Simulation summary

| crystal | symmetry | case | functional | electron work function [eV] | lab value |
|---|---|---|---|---|---|
| hexagonal Ni<sub>6</sub>YSi<sub>4</sub> | P-6m2 | (0001) surface, top layer YNi<sub>3</sub>Si, then Ni<sub>3</sub>Si<sub>3</sub> | r2SCAN meta-GGA | 4.0 | - |
| tetragonal Ni<sub>4</sub>Co<sub>3</sub> | I4/mmm | (001) surface, top layer Ni, then Co and Co | r2SCAN meta-GGA | 4.7 | - |
| orthorhombic Al<sub>2</sub>Sr<sub>5</sub>As<sub>6</sub> | Pbam | (010) surface, top layer Sr, then Sr and As | r2SCAN+rVV10 | 1.8 | - |
| UMn2Si2 | I4/mmm | (001) surface, ending in half a plane of U over Si | r2SCAN meta-GGA | 3.2 | - |
| tetragonal GaAuBa<sub>4</sub> | P4/mmm | (101) surface, top layer 2 Ba, then AuGa | r2SCAN+rVV10 | 2.5 | - |
| HfRhCu2 | I4/mmm | (001) surface, ending in HfRh over 2 Cu | r2SCAN meta-GGA | 4.5 | - |
| monoclinic ZnSbN | Cm | (001) surface, top layer Sb, then Zn, Zn, Sb and N | r2SCAN+rVV10 | 4.7 | - |
| La5P4Se | Immm | (001) surface, ending in half a plane of LaSe over P | r2SCAN+rVV10 | 2.7 | - |
| monoclinic Al<sub>13</sub>Ru<sub>4</sub> | C2/m | (010) surface, top layer 2 Ru, then a half layer of Al, 2 Al, 8 Al and Ru<sub>8</sub>Al<sub>17</sub> | r2SCAN meta-GGA | 4.4 | - |
| hexagonal Mg<sub>17</sub>Sr<sub>2</sub> | P6<sub>3</sub>/mmc | (0001) surface, top layer Mg, then 3 Mg | r2SCAN meta-GGA | 3.8 | - |
| orthorhombic GaY<sub>3</sub>O | Cmcm | (010) surface, top layer a half layer of O, then Y | r2SCAN meta-GGA | 3.2 | - |
| orthorhombic Pd<sub>3</sub>Sr<sub>2</sub>P<sub>3</sub> | Immm | (100) surface, top layer Pd3Sr2P3, then Pd3Sr2P3 | r2SCAN meta-GGA | 3.6 | - |
| monoclinic Co<sub>3</sub>YBa<sub>4</sub>O<sub>12</sub> | C2/m | (001) surface, top layer Co, then BaO<sub>3</sub> | r2SCAN meta-GGA | 4.6 | - |
| cubic CdCo<sub>3</sub>N | Pm-3m | (100) surface, top layer Co<sub>2</sub>N, then CoCd | r2SCAN meta-GGA | 4.2 | - |
| Ti2Sn3 | Cmce | (101) surface, ending in 2 Sn over Ti | r2SCAN meta-GGA | 4.3 | - |
| monoclinic Sn<sub>5</sub>S<sub>6</sub> | C2/m | (110) surface, top layer S, then Sn and S | r2SCAN+rVV10 | 4.6 | - |
| Er2Ni2In | Cmmm | (001) surface, ending in half a plane of Er over Ni2In | r2SCAN meta-GGA | 3.1 | - |
| hexagonal AgCaP | P-62m | (10-10) surface, top layer AgCaP, then Ag | r2SCAN meta-GGA | 3.0 | - |
| cubic manganese | I-43m | (110) surface, top layer 2 Mn, then 2 Mn and Mn | r2SCAN meta-GGA | 4.1 | Mn (I-43m): work function 3.76 eV (photoelectric) |
| orthorhombic SnPdNd | Pnma | (101) surface, top layer Nd, then SnPdNd | r2SCAN meta-GGA | 3.1 | - |
| rhombohedral Sc<sub>2</sub>TeSe | R3m | (10-11) surface, top layer Sc, then Se | r2SCAN meta-GGA | 3.1 | - |
| tetragonal AgTi<sub>2</sub> | I4/mmm | (001) surface, top layer Ag, then Ti | r2SCAN meta-GGA | 3.7 | - |
| orthorhombic Zn<sub>4</sub>CuRhLa<sub>2</sub> | Amm2 | (100) surface, top layer Zn, then Zn and LaRh | r2SCAN meta-GGA | 3.7 | - |
| milotaite (PdSbSe) | - | (110) surface, top layer Se, then Pd<sub>2</sub>SbSe | r2SCAN meta-GGA | 5.1 | - |